Simulation summary

compound & space group & system & method & remark & result \\
\hline
L21 GeMn2Ti & - & - & SevenNet-l3i5 (machine-learned potential) & - & ΔHf -0.39 eV per atom \\
monoclinic Al5As4N & Cm & (010) slab, d_slab = 3.8 Å & r2SCAN+D4 & doubtful: it includes the strain energy of another functional's geometry & specific surface energy 0.68 J/m2 \\